Simulation summary

the reaction ZrHCpCl2* + H* → ZrCpCl2* + H2* on Al-terminated D023-ZrAl3(110) was studied in harmonic transition-state theory on optB88-vdW//rev-vdW-DF2 (remark: the same calculation in rev-vdW-DF2 missed its lab check on barriers; a lower minimum lies just before the saddle), where its log10 of the forward rate coefficient in s⁻¹ per surface site at 200 °C, for unit coverages of the reactants equals -2.1, its log10 of the forward rate coefficient in s⁻¹ per surface site at 300 °C, for unit coverages of the reactants equals 0.7 and its log10 of the forward rate coefficient in s⁻¹ per surface site at 400 °C, for unit coverages of the reactants equals 2.7.

Hf on Si's site next to O on N's site in beta-Si3N4 in P63/m (charge 0, spin 1/2, on the N site with 3 Si at a mean 1.73 Å, about Cs symmetry, nucleus: Si with 1 O at 1.70 Å and 3 N at 1.70 to 1.75 Å, 2.96 Å from the atom with the most spin) was studied in r2SCAN on HSE06 geometries (remark: this charge is never the stable one; the isotropic part lacks core polarization), where its isotropic hyperfine interaction with the ²⁹Si nucleus equals -12.5 MHz and its axial component b of the ²⁹Si hyperfine tensor (A∥ = a + 2b) equals -0.71 MHz.